Computed values

Within DFT-r2SCAN, TaVSi [P-62m] is found to have a density ρ of 9.81 g/cm³, a cohesive energy per atom of 6.39 eV per atom and a total DOS at the Fermi energy of 0.245 per eV per atom.
Within DFT-r2SCAN, RbBa4O4 [I4/mmm] is found to have a density ρ of 4.94 g/cm³, an energy above the convex hull of competing phases of 103 meV per atom, a cohesive energy per atom of 4.60 eV per atom and a total DOS at the Fermi energy of 0.16 per eV per atom.
Within DFT-PBEsol, CaY₄AgAlBi [Fmmm] is found to have a density ρ of 5.74 g/cm³, an energy above the convex hull of competing phases of 27 meV per atom and a total DOS at the Fermi energy of 0.74 per eV per atom.
Within DFT-r2SCAN, titanium cobalt antimonide [Pnma] is found to have a density ρ of 7.76 g/cm³, an energy above the convex hull of competing phases of 299 meV per atom, a cohesive energy per atom of 4.34 eV per atom and a total DOS at the Fermi energy of 0.52 per eV per atom.
Within DFT-r2SCAN, Ac₂MgO₄ [I4/mmm] is found to have a density ρ of 8.76 g/cm³, an energy above the convex hull of competing phases of 7 meV per atom and a cohesive energy per atom of 6.29 eV per atom.
HfCu₂Si₂ [P3̄m1] was studied in DFT-r2SCAN, where its density ρ equals 7.57 g/cm³, its energy above the convex hull of competing phases equals 218 meV per atom, its cohesive energy per atom equals 4.90 eV per atom and its total DOS at the Fermi energy equals 0.40 per eV per atom.
GaSiCN [Pmc2₁] was studied in DFT-r2SCAN, where its density ρ equals 4.79 g/cm³ and its cohesive energy per atom equals 5.46 eV per atom.
Ca₂PbSnSe₄ [Imm2] was studied in r²SCAN+rVV10, where its density ρ equals 5.54 g/cm³, its energy above the convex hull of competing phases equals 25 meV per atom and its cohesive energy per atom equals 4.16 eV per atom.